DFT results

wurtzite AlN in P6₃mc, Al-site Os, charge +3, spin 1, about C3v symmetry, nucleus: Al with 4 N at 1.85 to 2.00 Å, 3.21 Å from the atom with the most spin, mean of 6 alike by HSE06 (remark: the isotropic part lacks core polarization) => isotropic ²⁷Al hyperfine coupling a 5.90 MHz, axial ²⁷Al hyperfine coupling b (A∥ = a + 2b) 1.38 MHz